cleavage of Ni(CH2CHCH2)2* into Ni(CH2CHCH2)(CH2CHCH)* + H* on a δ-Ni2Si(100) slab (cell axes b < a < c) terminated by Ni and pre-covered by 13.4 Si per nm², 1.05 nm² cell | RPBE//rev-vdW-DF2 (remark: the surface itself rearranges; it binds differently on the clean surface) | transition-state energy relative to that on the clean surface, both referenced to the gas phase: 0.09 eV
gas-phase reaction Rh[MeC(NMe)2](CO)2 + Cl → Rh(CH3NC(CH2)NCH3)(CO)2 + HCl, Me-amd: N,N'-dimethylacetamidinate | transition-state theory with Eckart tunneling on ωB97M-V//ωB97X-D3(BJ) (remark: not checked against measurements; overstated, as the saddle lies below the reactants; the pair may be trapped as a complex) | log10 k at 100 °C (high-pressure limit, k in cm³ molecule⁻¹ s⁻¹): -10.3 | log10 k at 200 °C (high-pressure limit, k in cm³ molecule⁻¹ s⁻¹): -10.7 | log10 k at 300 °C (high-pressure limit, k in cm³ molecule⁻¹ s⁻¹): -11.0 | log10 k at 400 °C (high-pressure limit, k in cm³ molecule⁻¹ s⁻¹): -11.1
HfZrO4 (hafnium zirconate) (Pc, monoclinic), La_Zr-H_i pair, an ordered alloy, in its lowest form at each charge | DD-r²SCAN (remark: not checked against measurements) | relaxation volume for q = -2, EF at the VBM: 15.7 Å³ | Ω_rel for q = -2 with EF at the conduction-band minimum: 11.4 Å³ | change in formation energy per unit tensile biaxial strain in the (001) plane for charge state -2 with the Fermi level at the valence band maximum: -197 meV/% | rate of change of formation energy with axial tensile strain, stress applied along [100] only, charge -2, electron chemical potential at the valence band maximum: -23 meV/%
polar Pca2₁ Hf0.5Zr0.5O2 containing Be on 3.12% of cation sites together with compensating O-site vacancies on 1.56% of O sites, clamped to the polar phase's (001) plane at 0% biaxial strain, in its own lowest orientation, one quasi-random Zr16Hf15BeO63 cell | PBEsol (remark: not checked against measurements) | minimum pseudocubic lattice parameter: 5.033 Å | intermediate edge length of the pseudocubic cell: 5.073 Å | largest pseudocubic lattice parameter: 5.237 Å
the reaction Al(CH3)I2* → AlI2* + CH3* on Al-terminated D023-ZrAl3(110) | optB88-vdW//rev-vdW-DF2 (remark: this method puts whole depositions too far uphill) | reaction energy with each species adsorbed separately: 0.01 eV
WSi2 (I4/mmm), He trapped at a vacancy of W, He next to 10 Si and 4 W | r2SCAN | He Bader charge: -0.11 e | Bader atomic volume of helium: 4.9 Å³
interstitial H near the Si2N2O/Si(001) interface, 0.1 Å into the amorphous Si2N2O from interface 2, bonded to 1 N at charge +1, bonded to 1 Si at charge -1 | HSE06 (remark: one site in one model; its depth differs with its charge; this method missed its lab check) | thermodynamic transition level ε(+1/-1) relative to the Si valence band maximum: 0.98 eV | thermodynamic transition level (+1/-1), energy below the conduction band minimum of Si: 0.15 eV | (+1/-1) charge transition level above the VBM of amorphous Si2N2O: 2.75 eV | (+1/-1) charge transition level below the CBM of amorphous Si2N2O: 2.25 eV
W(CO)6 adsorbed on hydroxylated rutile SnO2(110), with 4.7 terminal OH and 4.7 bridging OH per nm², coverage 0.78 per nm², intact | r²SCAN+rVV10 (remark: not checked against measurements; depends on the slab's thickness) | energy of adsorption, negative when adsorption is favorable: -0.46 eV
amorphous Ga-Zn oxide (Ga:Zn = 1:2), Ga atom (neighbours O at 1.85, 1.87 and 1.88 Å; H at 1.64 Å; nearest metal Zn at 2.96 Å; 1.64 Å from the defect) at an O vacancy holding one H (charge +1; as H on metal; the missing O was bonded to 1 Ga and 3 Zn; nearest metals Ga at 1.8 Å, Zn at 2.0 Å, Zn at 2.3 Å, Zn at 3.1 Å and Ga at 3.4 Å) | r2SCAN (remark: not checked against measurements; a learned potential made the glass; includes a lasting rearrangement of the glass; without the cell's charged background, about 0.2 eV higher per unit of positive charge; with the core hole its sign may differ) | initial-state Ga 1s core-level binding energy shift relative to the Ga average in the defect-free film: 0.81 eV | ΔEB(Ga 1s, initial state) with respect to the same site in the defect-free cell: 0.47 eV
InGaZnO4 in a low-density amorphous state at 4.75 g/cm³, O atom (of those within 4 Å) whose 1s level changes most at an O vacancy (charge +2) | LAK with a full core hole on r²SCAN geometries (remark: such values missed their lab check; a learned potential made the glass; some sites aren't minima in HSE06; some sites include a lasting rearrangement of the glass) | O K-edge onset shift relative to the same atom without the defect, averaged over the 3 sites bonded to 3 In and 1 Zn: -0.66 eV | O K-edge onset shift relative to the same atom without the defect, averaged over the 6 sites bonded to 1 In and 2 Ga: -0.42 eV | shift of the O K-edge absorption onset relative to the same atom without the defect, mean over the 5 sites bonded to 1 In, 1 Ga and 1 Zn: 0.16 eV | shift in the centre of gravity of the O K-edge absorption with respect to the same atom in the absence of the defect, mean across 36 sites: -0.10 eV | defect-induced shift of the O K-edge XAS centroid for the same atom (lowest of 36 sites): -0.56 eV | O K-edge absorption centroid shift relative to the same atom without the defect, maximum over 36 sites: 0.40 eV
zincblende gallium monoarsenide, Pt_i, neutral | HSE06 (partly with r²SCAN force constants) + T-matrix and Boltzmann transport (remark: the same calculation in r2SCAN missed its lab check; rough, as an atom is too loosely held to be harmonic) | critical defect density nc for a 10% loss of lattice thermal conductivity (LTC) at 300 K: 3.1e+18 cm⁻³ | critical defect density nc for a 50% loss of lattice thermal conductivity (LTC) at 300 K: 5.5e+19 cm⁻³
clean Au(111), ordered monolayer of the carboxylic acid C12H24O2 (R-COOH → RCOO* + ½ H2, R = undecyl), 3.92 molecules per nm², 2 per cell | optB88-vdW on rev-vdW-DF2 geometries (remark: not checked against measurements; without the herringbone reconstruction) | average reaction energy per adsorbate (uncoated surface and gas as reference, negative = favourable): -0.98 eV
amorphous SiO2 with 4.1 OH per nm², reaction O-H* + O-POCl2* → (O)2POCl* + HCl (later ligand exchange; following O-H* + POCl3 → O-POCl2* + HCl; the grafted P is bonded to one O of the surface), 1.45 nm² cell | transition-state theory on ωB97M-V//r²SCAN+rVV10 (remark: r2SCAN+rVV10 missed its lab check on barriers; one patch of a glass that a learned potential made) | log10 of the rate constant in s⁻¹ at 100 °C: -15.3 | log10 of the rate constant in s⁻¹ at 200 °C: -9.6 | log10 of the rate constant in s⁻¹ at 300 °C: -5.9 | log10 of the rate constant in s⁻¹ at 400 °C: -3.3
c-boron monophosphide, Cd_B | DD-RSH-CAM (remark: this method missed its lab check) | most positive stable charge state: 1 e | lower limit of the stable charge states: -1 e
monoclinic gallium sesquioxide, Fe_Ga-Mg_Ga pair, charge 0, spin 2, on the Ga site with 6 O at a mean 2.00 Å and the Ga site with 6 O at a mean 2.00 Å, about C1 symmetry, nucleus: Ga with 4 O at 1.82 to 1.88 Å, 3.33 Å from the atom with the most spin | HSE06 (remark: the isotropic part lacks core polarization) | smallest-magnitude principal value of the ⁶⁹Ga hyperfine tensor: 9.10 MHz | middle principal value of A(⁶⁹Ga) by magnitude: 9.21 MHz | principal value of A(⁶⁹Ga) with the greatest magnitude: 12.2 MHz
SiClI2* dissociation into SiClI* and I* on the Si-terminated C49-TiSi2(021) surface (a < c < b) | harmonic transition-state theory on r²SCAN+rVV10//rev-vdW-DF2 (remark: the same calculation in rev-vdW-DF2 missed its lab check on barriers; the surface itself rearranges; further bonds break past the saddle) | 300 °C reverse rate constant per site at unit coverages, log10(k/s⁻¹): 4.3